At the PET-OMat-S (machine-learned potential) level, YSc2GaN4 (Cm) shows a bulk modulus of 162 GPa.
At the MACE-MPA-0 (machine-learned potential) level, CuCoS2 (P63/mmc) shows a bulk modulus of 81 GPa.